Simulation summary

Compound & Case & Functional & Remark & Reaction energy (each species adsorbed separately) [eV] \\
\hline
metal–ligand bond scission on Ir(211) (Ir(cyclo[C(CHCH$_3$)CHCHCHCH])(cod)* → Ir(cod)* + cyclo[C(CHCH$_3$)CHCHCHCH]*) & cod: 1,5-cyclooctadiene & optB88-vdW//rev-vdW-DF2 & this method puts whole depositions too far uphill; an adsorbate's ring lies on the surface, and has nearly left its metal & -1.10 \\